Ni-Zn-Al compound NiZn2Al6 (P-62m), (10-10) face, 17.9 Å thick film by HSE06 hybrid DFT (remark: doubtful: the k-mesh, or the interpolation on it, may be too coarse) → electronic density of states near the Fermi level (within about 0.2 eV) 0.244 states/eV per atom
magnesium platinum silver oxide Mg2PtAg3O6, film with its surfaces parallel to the (010) planes, t_film ≈ 14 Å, surface ∥ parent {11-20}_hex by DFT (PBEsol) → electronic density of states near the Fermi level (within about 0.2 eV) 0.559 states/eV per atom
PSe2Y3 (11-20) (P-3m1), 8.0 Å thick film by rMS-RPBEl → electronic density of states near the Fermi level (within about 0.2 eV) 0.526 states/eV per atom
ZrTaSn2Se8 (P2/m), sheet, 1 layer by r2SCAN meta-GGA → electronic density of states near the Fermi level (within about 0.2 eV) 0.158 states/eV per atom
Ta-Ir compound Ta7Ir6 (R-3m), (10-11) face, 4.5 Å thick film by r2SCAN+SOC → electronic density of states near the Fermi level (within about 0.2 eV) 1.093 states/eV per atom
Co3Pt2Al (P4/mmm) by BLYP → electronic density of states near the Fermi level (within about 0.2 eV) 1.217 states/eV per atom, spin polarisation in the vicinity of the Fermi level -61.35 %, largest single-site spin moment (m_max) 1.837 Bohr magnetons
Fe-Pt-Pd compound Fe3Pt2Pd, film with its surfaces parallel to the (101) planes, ~10 Å thick ({301} of the parent tetragonal lattice) by DFT (PBEsol) → electronic density of states near the Fermi level (within about 0.2 eV) 0.847 states/eV per atom, spin polarisation in the vicinity of the Fermi level -58.44 %, largest single-site spin moment (m_max) 3.072 Bohr magnetons
V-Pt-Zn compound VPt3Zn2, film with its surfaces parallel to the (110) planes, ~8 Å thick ({110} of the parent tetragonal lattice) by DFT (PBEsol) → electronic density of states near the Fermi level (within about 0.2 eV) 0.770 states/eV per atom